InGa3As3Sb (space group P3m1)
functional: DFT (r2SCAN)
Hill shear modulus: 35.04 GPa
modulus of elasticity (Hill average): 88.21 GPa
C11: 109.4 GPa
C12: 41.27 GPa
C13: 27.72 GPa
C33: 136.8 GPa